Calculated properties

1. reaction Rh(CH2CHCH2)(CO)2* + O* → Rh(CH2CHCH)(CO)2* + OH* on Rh(211) precovered with 7.5 O per nm², supercell area of 1.07 nm²: harmonic transition-state theory on RPBE//rev-vdW-DF2 (remark: the layer rearranges into a higher form than its reference, and a lower one may exist; may be too fast, as any rise to the separated fragments isn't counted) log10 of the forward rate constant in site⁻¹ s⁻¹ at 200 °C and unit coverages 2.9, log10 of the forward rate constant in site⁻¹ s⁻¹ at 300 °C and unit coverages 4.6, log10 of the forward rate constant in site⁻¹ s⁻¹ at 400 °C and unit coverages 5.8
2. surface step H2O* + I* → HI* + OH* on the Si/Ti-terminated (0001) face of Ti5Si3: harmonic transition-state theory on RPBE//rev-vdW-DF2 (remark: the program warned about an electronic state; only an estimate, as no saddle converged) log10 of the forward rate constant in site⁻¹ s⁻¹ at 200 °C and unit coverages -2.2, log10 of the forward rate constant in site⁻¹ s⁻¹ at 300 °C and unit coverages 0.4, log10 of the forward rate constant in site⁻¹ s⁻¹ at 400 °C and unit coverages 2.2, log₁₀(k_−1/s⁻¹), reverse step, per site with θ = 1 for each reacting adsorbate, T = 300 °C 7.5
3. Al(CH3)3I* + MoO2I* → Al(CH3)2I* + MoO2(CH3)I* on Mo(111): harmonic transition-state theory on rev-vdW-DF2 (remark: this method missed its lab check on barriers; a pose with a barely broken bond is lower; the path may rise further; only an estimate, as no saddle converged) log10 of the forward rate constant in site⁻¹ s⁻¹ at 200 °C and unit coverages 0.9, log10 of the forward rate constant in site⁻¹ s⁻¹ at 300 °C and unit coverages 2.9, log10 of the forward rate constant in site⁻¹ s⁻¹ at 400 °C and unit coverages 4.4
4. the reaction SiH3N(CH3)2* → N(CH3)2* + SiH3* on Co/Si-terminated CoSi(100) precovered with 8.5 Cl per nm², 1.17 nm² cell: harmonic transition-state theory on r²SCAN+rVV10//rev-vdW-DF2 (remark: the same calculation in rev-vdW-DF2 missed its lab check on clean surfaces' barriers; the surface itself rearranges; the layer rearranges into a higher form than its reference, and a lower one may exist; a lower path, on which other bonds change too, may exist; only an estimate, as no saddle converged; the slab's lower magnetic state isn't used; may be too fast, as any rise to the separated fragments isn't counted) base-10 logarithm of the forward reaction rate constant in s⁻¹ at 200 °C -28.1, base-10 logarithm of the forward reaction rate constant in s⁻¹ at 300 °C -21.6, base-10 logarithm of the forward reaction rate constant in s⁻¹ at 400 °C -17.0, common logarithm of the reaction probability per surface collision from the gas phase at 300 °C, layer blocking not included -34.6